First-principles data

At the PBEsol level, a neutral interstitial hydrogen atom (H_i) in rhombohedral Hf6TiC7 (R-3m) (42-atom cell) (remark: doubtful: it relaxed to a cell whose proportions differ from the given one's by over 8%) shows a mean density of states in a window of roughly ±0.4 eV centred on E_F of 0.160 states/eV per atom.

At the PBEsol level, Sc2Pt4AlSi (Amm2) shows a θ_D from elastic constants of 317.6 K.

At the r2SCAN level, a tin substitutional on phosphorus (Sn_P) (site 2 of 6) in monoclinic WMo3P6As2 (Cm) (1 in 18) shows a mean density of states in a window of roughly ±0.4 eV centred on E_F of 0.221 states/eV per atom.

According to PBEsol, hexagonal La2RuIr3 (P6_3/mmc) has a mean density of states in a window of roughly ±0.4 eV centred on E_F of 0.790 states/eV per atom, a shear modulus (VRH average) of 63.49 GPa, a VRH Young's modulus of 171.0 GPa, a single-crystal elastic constant C11 of 298.5 GPa, a single-crystal elastic constant C12 of 137.1 GPa and a single-crystal elastic constant C13 of 130.7 GPa.